Calculated properties

With ωB97M-V//r2SCAN+rVV10, we obtain for the reaction Hf(HCOO)* + 3 F* → Hf vacancy + HfF3(HCOO)(g) at a top Hf atom (originally bonded to 6 F; already out on the surface, 6.3 Å from its lattice site) on fluorinated monoclinic HfO2(-111), with 18.3 F per nm² (in a rebuilt form of the surface, 1.31 nm² cell) (remark: not checked against measurements; includes a rearrangement of the surface; the surface has many rebuilt forms, and lower ones may exist; the surface is metastable, as it has a lower form) an energy change on desorption of the etch product of 3.19 eV. With RPBE//r2SCAN+rVV10, we obtain for the reaction Sr(OiPr)* + F* → Sr vacancy + SrF(OiPr)(g) at a top Sr atom (originally bonded to 7 F) on SrF2(111) slab (simulation cell with a 1.29 nm² cross-section parallel to the surface) (remark: not checked against measurements) an energy change on desorption of the etch product of 4.67 eV. Calculations on the reaction In(dmae)* + 2 F* → In vacancy + InF2(dmae)(g) (dmae = 2-dimethylaminoethoxide) at a top In atom (originally bonded to 6 F) on InF3(01-12) slab (simulation cell with a 1.17 nm² cross-section parallel to the surface) with rev-vdW-DF2//r2SCAN+rVV10 (remark: not checked against measurements) yield an energy change on desorption of the etch product of 4.28 eV. Calculations on the reaction In(OH)3* → In vacancy + In(OH)3(g) at a top In atom (originally bonded to 3 O and 3 F) on fluorinated bixbyite In2O3(111), with 3.4 F per nm² (1.78 nm² cell) with ωB97M-V//r2SCAN+rVV10 (remark: not checked against measurements) yield an energy change on desorption of the etch product of 7.00 eV. With ωB97M-V//r2SCAN+rVV10, we obtain for the reaction AlCl3(PEt3)* + 3 H* (on O) → Al vacancy holding 3 H + AlCl3(PEt3)(g) at a top Al atom (originally bonded to 3 O) on bare (0001) face of alpha-phase Al2O3 (simulation cell with a 1.37 nm² cross-section parallel to the surface) (remark: not checked against measurements; a state may be metastable) an energy change on desorption of the etch product of 3.00 eV. Calculations on the reaction Zr(CH3CN)* + 4 F* → ZrF4(CH3CN)(g) at the added Zr atom (originally bonded to 6 F) on β-ZrF4(100) carrying one extra ZrF4 formula unit (simulation cell with a 1.54 nm² cross-section parallel to the surface) with RPBE//r2SCAN+rVV10 (remark: not checked against measurements) yield an energy change on desorption of the etch product of 0.33 eV. Calculations on the reaction Ba(C2H5)2* → Ba vacancy + Ba(C2H5)2(g) at a top Ba atom (originally bonded to 7 F) on BaF2(111) slab (simulation cell with a 1.48 nm² cross-section parallel to the surface) with RPBE//r2SCAN+rVV10 (remark: not checked against measurements) yield an energy change on desorption of the etch product of 3.14 eV. With ωB97M-V//r2SCAN+rVV10, we obtain for the reaction Ga(Me2amd)2* + F* → Ga vacancy + GaF(Me2amd)2(g) (Me2amd = N,N'-dimethylacetamidinate) at a top Ga atom (originally bonded to 5 F) on a-GaF3 (simulation cell with a 1.39 nm² cross-section parallel to the surface) (remark: not checked against measurements; one site of one small amorphous model) an energy change on desorption of the etch product of 3.76 eV. Calculations on the reaction HfBr4* → Hf vacancy + HfBr4(g) at a top Hf atom (originally bonded to 6 F) on amorphous HfOF2 (1.39 nm² cell) with ωB97M-V//r2SCAN+rVV10 (remark: not checked against measurements; a state may be metastable; one site of one small amorphous model) yield an energy change on desorption of the etch product of 2.56 eV. With ωB97M-V//r2SCAN+rVV10, we obtain for the reaction ZrBr2* + 2 F* → ZrF2Br2(g) at the added Zr atom (originally bonded to 6 F) on β-ZrF4(100) carrying one extra ZrF4 formula unit (simulation cell with a 1.54 nm² cross-section parallel to the surface) (remark: not checked against measurements) an energy change on desorption of the etch product of 1.94 eV. Calculations on the reaction MnH2* → Mn vacancy + MnH2(g) at a top Mn atom (originally bonded to 5 Cl) on MnCl2(10-14) slab (simulation cell with a 1.58 nm² cross-section parallel to the surface) with rev-vdW-DF2//r2SCAN+rVV10 (remark: not checked against measurements; a state may be metastable) yield an energy change on desorption of the etch product of 2.19 eV. Calculations on the reaction Cr(Me2amd)* + 2 F* → Cr vacancy + CrF2(Me2amd)(g) (Me2amd = N,N'-dimethylacetamidinate) at a top Cr atom (originally bonded to 5 F) on CrF3(01-12) surface at its five-coordinated site (simulation cell with a 1.27 nm² cross-section parallel to the surface) with rev-vdW-DF2//r2SCAN+rVV10 (remark: not checked against measurements; includes a rearrangement of the surface; its electronic state is in doubt) yield an energy change on desorption of the etch product of 6.14 eV.